Q: What does r2SCAN+U and HSE06 give for MnNa₂O₄Si (Pc) (remark: signs depend on the cell's orientation)?
A: The piezoelectric charge coefficient d11 is -13.1 pC/N, the piezoelectric charge coefficient d12 is 2.4 pC/N, the piezoelectric charge coefficient d13 is 9.4 pC/N, the piezoelectric charge coefficient d15 is 0.3 pC/N, the piezoelectric charge coefficient d24 is 0.0 pC/N and the piezoelectric charge coefficient d26 is 12.7 pC/N.

Q: What does HSE06 hybrid DFT give for Sr3Ga3Ge2SbO14 (P321)?
A: The optical permittivity ε_opt is 3.13, the refraction index is 1.77, the birefringence δ is 0.027, the sub-gap reflectivity R is 0.077 and the electronic polarisability is 30.9 Å³ per formula unit.

Task: estimate the HSE06+SOC result for holes in the valence band of Al₂O₇Rb₂Sb₂ (P3̄m1).
Answer: Seebeck coefficient at 900 K and a carrier concentration of 1e+18 cm⁻³ 820 μV K⁻¹, Seebeck coefficient at 900 K and a carrier concentration of 1e+19 cm⁻³ 622 μV K⁻¹, Seebeck coefficient at 900 K and a carrier concentration of 1e+20 cm⁻³ 424 μV K⁻¹ and Seebeck coefficient at 900 K and a carrier concentration of 1e+21 cm⁻³ 226 μV K⁻¹

Task: estimate the HSE06+SOC result for electrons as charge carriers in AlO₆SbZr (P4₂nm).
Answer: Seebeck coefficient at 900 K and a carrier concentration of 1e+18 cm⁻³ -660 μV K⁻¹, Seebeck coefficient at 900 K and a carrier concentration of 1e+19 cm⁻³ -463 μV K⁻¹, Seebeck coefficient at 900 K and a carrier concentration of 1e+20 cm⁻³ -271 μV K⁻¹ and Seebeck coefficient at 900 K and a carrier concentration of 1e+21 cm⁻³ -118 μV K⁻¹

Task: estimate the r2SCAN meta-GGA result for F₂HLi (R3̄m).
Answer: average self-force constant of Li 59 N/m, average self-force constant of H 104 N/m and average self-force constant of F 149 N/m

Q: What does r2SCAN meta-GGA give for CuS₇SiTb₃ (P6₃) (at 300 K)?
A: The median mean free path of heat carriers is 50 nm, the median phonon group velocity (heat-carrying modes) is 2.4 km/s and the median phonon scattering time for heat-carrying modes is 17 ps.

Task: estimate the HSE06 hybrid DFT result for HgMgSSe (R3m).
Answer: optical permittivity ε_opt 6.03, refraction index 2.46, birefringence δ 0.131, sub-gap reflectivity R 0.177 and electronic polarisability 15.3 Å³ per formula unit

Q: What does HSE06+SOC give for holes in the valence band of cubic double perovskite Ba₂O₆ScTa?
A: The Seebeck coefficient at 900 K and a carrier concentration of 1e+18 cm⁻³ is 850 μV K⁻¹, the Seebeck coefficient at 900 K and a carrier concentration of 1e+19 cm⁻³ is 652 μV K⁻¹, the Seebeck coefficient at 900 K and a carrier concentration of 1e+20 cm⁻³ is 453 μV K⁻¹ and the Seebeck coefficient at 900 K and a carrier concentration of 1e+21 cm⁻³ is 255 μV K⁻¹.

Q: What does r2SCAN+U give for ScSnMoO6 (P42nm) (at 300 K)?
A: The cubic force at classical thermal amplitudes (% of harmonic) is 14, the percentage of the inverse lifetime of heat-carrying phonons due to four-phonon collisions is 4 and the percentage contribution of tunneling to thermal conductivity is 4.

Q: What does r2SCAN meta-GGA give for Zr2RuPtBi2 (I-42d)?
A: The r.m.s. amplitude of thermal vibration of Zr along the c-axis at T = 298 K is 0.068 Å, the u_rms of Zr perpendicular to c at 298 K is 0.068 Å, the r.m.s. amplitude of thermal vibration of Ru along the c-axis at T = 298 K is 0.066 Å, the u_rms of Ru perpendicular to c at 298 K is 0.067 Å, the r.m.s. amplitude of thermal vibration of Pt along the c-axis at T = 298 K is 0.070 Å and the u_rms of Pt perpendicular to c at 298 K is 0.069 Å.

Q: What does r2SCAN meta-GGA give for C₂GaTi₃ MAX phase (at 300 K)?
A: The cubic force at classical thermal amplitudes (% of harmonic) is 12, the percentage of the inverse lifetime of heat-carrying phonons due to four-phonon collisions is 5 and the percentage contribution of tunneling to thermal conductivity is 1.

Task: estimate the r2SCAN meta-GGA result for K₂O₉Si₃Zr (P6₃/m).
Answer: energy above the convex hull 0.0 meV/atom, crystal binding energy relative to isolated atoms 6.19 eV per atom and ρ 3.10 g/cm3
As measured, it has a density of 3.1 g/cm³ (wadeite, single crystal, natural mineral, minor Ti and Na).